Simulation summary

amorphous InGaZnO4 of low density (4.75 g/cm³), Zn atom (bonded to 4 O; 2.04 Å from the defect) at an O vacancy with one H 4.1 Å away (charge +1; as H on metal; the missing O was bonded to 2 Ga and 1 Zn; the metals nearest to the vacant site are Zn at 2.0 Å, Ga at 2.5 Å, Ga at 3.3 Å, In at 3.6 Å and In at 3.7 Å) | LAK on r²SCAN geometries (remark: such values missed their lab check; a learned potential made the glass; includes a lasting rearrangement of the glass) | zinc-67 quadrupolar coupling C_Q: -32.2 MHz
Ga7AlAs8 (F-43m, #216), substitutional Ge on the As site, ordered alloy, 16e site, 4 Ga neighbours at a mean 2.46 Å | DD-RSH-CAM (remark: spin-orbit coupling matters here, and is left out; may be too deep; this method missed its lab check) | (0/-1) level relative to the valence band maximum: 0.25 eV | (0/-1) level's depth below the conduction band minimum: 1.46 eV